Simulation summary

With PBEsol, we obtain for trigonal ordered GaP₀.₅As₀.₅ (P3m1) (+2.25% shear deformation between [112̄0] and [11̄00]) a lowest optical phonon at the zone centre (negative if imaginary) of 40.01 cm⁻¹.
Calculations on PtAg3 (Pm-3m) (+3% uniaxial strain along [111]) with HSEsol (remark: doubtful: differences from other cells or methods may come from unequal k-meshes, smearings or other settings) yield a lowest optical phonon at the zone centre (negative if imaginary) of 109.4 cm⁻¹.
Calculations on tetragonal Al2 Ga1 N3 (P4/nmm) (under biaxial strain of +2.4% in the (110) plane) with PBEsol yield a lowest optical phonon at the zone centre (negative if imaginary) of 127.1 cm⁻¹, a mean lattice thermal conductivity at 300 K of 11.37 W/(m K), a lattice thermal conductivity across the c axis at 300 K of 12.96 W/(m K) and a mean lattice thermal conductivity at 300 K with a single isotope of each element of 11.41 W/(m K).
Calculations on cubic Al1 Fe2 Mn1 (Fm3̄m) with PBEsol (remark: not the ground state) yield a lowest optical phonon at the zone centre (negative if imaginary) of 247.4 cm⁻¹.
With HSE06, we obtain for tetragonal Ba1 Pt2 Zn2 (I4/mmm) (under 3 GPa pressure) a lowest optical phonon at the zone centre (negative if imaginary) of 63.56 cm⁻¹.
Calculations on tetragonal Co1 Sc1 Zn1 Zr1 (P4mm) (+3% shear deformation between [001] and [100]) with PET-OMat-S (machine-learned potential) yield a lowest optical phonon at the zone centre (negative if imaginary) of 119.7 cm⁻¹.
Calculations on rhombohedral ordered Mg₀.₅Hg₀.₅S (R3̄m) (under biaxial strain of +1% in the (0001) plane) with r2SCAN+D3(BJ) yield a lowest optical phonon at the zone centre (negative if imaginary) of 83.35 cm⁻¹, a mean electronic relative permittivity of 5.358, a long-wavelength refractive index (mean over directions) of 2.315 and a birefringence (extraordinary less ordinary index) of 0.815.
With HSE06, we obtain for VCu3 (Fm-3m) a lowest optical phonon at the zone centre (negative if imaginary) of 176.5 cm⁻¹.
With PBEsol, we obtain for Cs4TlCl5 (I4) (+2.4% uniaxial strain along [100], other dimensions held) a lowest optical phonon at the zone centre (negative if imaginary) of 29.47 cm⁻¹, a mean electronic relative permittivity of 2.737 and a long-wavelength refractive index (mean over directions) of 1.654.
With MACE-MPA-0 (machine-learned potential), we obtain for monoclinic O6 Pb2 Sb1 Y1 (C2/m) a lowest optical phonon at the zone centre (negative if imaginary) of -34.12 cm⁻¹.
With PBEsol, we obtain for stannite Cu2HgSiTe4 (I-42m) (-0.8% uniaxial strain along [100]) a lowest optical phonon at the zone centre (negative if imaginary) of 35.69 cm⁻¹.
Calculations on monoclinic ordered Si₀.₅Sn₀.₂₅Ge₀.₂₅ (Cc) (under uniaxial strain of -2% in the [001] direction) with PBEsol yield a lowest optical phonon at the zone centre (negative if imaginary) of 66.55 cm⁻¹.
Calculations on TiRhCu2Al8 (P422) with PET-OMat-S (machine-learned potential) yield a lowest optical phonon at the zone centre (negative if imaginary) of 31.15 cm⁻¹.
Calculations on MgSnP2O8 (C2/m) with PBEsol yield a lowest optical phonon at the zone centre (negative if imaginary) of 143.4 cm⁻¹, a mean electronic relative permittivity of 3.107, a mean lattice thermal conductivity at 300 K of 6.963 W/(m K), a mean lattice thermal conductivity at 300 K with a single isotope of each element of 7.045 W/(m K) and a long-wavelength refractive index (mean over directions) of 1.763.
Calculations on monoclinic In1 N6 Sc2 Y3 (C2/m) (under uniaxial strain of +2.4% in the [010] direction) with r²SCAN yield a lowest optical phonon at the zone centre (negative if imaginary) of -119.5 cm⁻¹.
Calculations on tetragonal Ag1 Cd2 In1 S4 (I4̄2m) ((001) in-plane biaxial strain of -4.5%, no out-of-plane cell relaxation) with PET-OMat-S (machine-learned potential) yield a lowest optical phonon at the zone centre (negative if imaginary) of 17.80 cm⁻¹.